Calculated properties

rhombohedral AgGePS (No. 160) was studied in PBEsol, where its volume per atom equals 21.1 Å³ per atom.

orthorhombic SrZnGa (No. 44) was studied in r2SCAN, where its volume per atom equals 23.5 Å³ per atom.

Within r2SCAN, Na2CuCl3 (I4/mmm) is found to have a volume per atom of 19.9 Å³ per atom.

tetragonal Y2PoTe (No. 123) was studied in r2SCAN+SOC, where its volume per atom equals 30.5 Å³ per atom.